tetragonal MgZnSe₂ (P4̄m2), gallium at the zinc position (Ga_Zn), alloy with an ordered atomic arrangement
functional: r2SCAN+rVV10
nearest-neighbour Ga–Se distance, charge state +1: 2.42 Å
distance of the Ga atom from the lattice site, charge +1: 0.00 Å